Within PBE, a (100)-oriented surface of TaVO₅ (Pmn2₁, No. 31) (slab thickness = 5.6 Å) is found to have an electron affinity of 4.80 eV.

Within PBE, ZnSnO3 (C2/m) is found to have a lattice constant a of 13.04 Å, a lattice constant b of 3.276 Å, a lattice constant c of 6.174 Å, a density of 6.027 g/cm³, a mean distance to the nearest neighbour of 1.988 Å and a β of the conventional cell of 104.2 °.

Within PBEsol, a (001)-oriented surface of C49 hafnium disilicide (Cmcm, No. 63) (slab thickness = 9.1 Å) is found to have a surface energy of 1.72 J/m².

A free-standing 2D crystal of HfSSe was studied in SCAN, where its electron affinity equals 5.03 eV.

Within r2SCAN, a B_Si center in BeSiP₂ (R3m, No. 160) (dopant: B, 14.3%) is found to have a calculated widest gap near the Fermi level of 0.446 eV and a calculated gap between filled and empty levels of 0.000 eV.

A (010)-oriented surface of AgInSn (Amm2, No. 38) (slab thickness = 5.2 Å) was studied in r2SCAN, where its density of states within about 0.2 eV of the Fermi level equals 0.464 states/eV per atom.

Within rSCAN, GaAl2N3 (Cmc21) (remark: doubtful: it includes the strain energy of another functional's geometry) is found to have a formation energy of -1.37 eV per atom.

A Si_As center in zinc-blende gallium arsenide (F4̄3m, No. 216) (dopant: Si, 12.5%) was studied in r2SCAN, where its lattice constant a equals 5.658 Å, its mean distance from the doped site to its 4 nearest neighbours equals 2.387 Å and its change in volume per atom equals -0.491 %.

The (110) surface of Cs2NiO2 (I4/mmm) (9.2 Å film) was studied in PBE+U, where its ionization potential equals 3.64 eV.

Within PBEsol, a neutral Si vacancy in beta-Si3N4 (P63/m) (28-atom cell) (remark: doubtful: the moment doesn't fit the electron count, so bands are partly filled on this k-mesh) is found to have a net spin moment of the cell of 3.473 μB and a largest spin moment on one atom of 0.653 μB.

A Ge_Al center in ordered AlSb₀.₅As₀.₅ (P4̄m2, No. 115) (1/16 substitution) was studied in PBEsol, where its lattice constant a equals 4.203 Å, its lattice constant c equals 5.921 Å, its mean distance from the doped site to its 4 nearest neighbours equals 2.622 Å and its change in volume per atom equals 0.520 %.

A free-standing 2D crystal of ordered Hf₀.₅Zr₀.₂₅Ti₀.₂₅NBr (Fmm2, No. 42) (layer count 2) was studied in r2SCAN+D3(BJ), where its mean distance to the nearest neighbour equals 2.269 Å, its height between the outermost atoms equals 14.41 Å and its mean spacing of the layers equals 8.610 Å.